{"compound": "S at the Σ11 (113)[1-10] STGB in bcc Mo", "system": "most stable interstitial site, one solute atom per 0.99 nm²", "method": "r²SCAN", "remark": "this method missed its lab check", "segregation energy relative to a substitutional site in bulk Mo (negative = favorable segregation) [eV]": -2.78}